A (100) slab of LiBeAs (P4/nmm, No. 129) (7.5 Å film) was studied in PBE, where its electron affinity equals 2.8 eV.
Within PBE, a (100) slab of ordered W0.5Mo0.5Si2 (C2/m, No. 12) (7.8 Å film) is found to have a density of states within about 0.2 eV of the Fermi level of 0.479 states/eV per atom.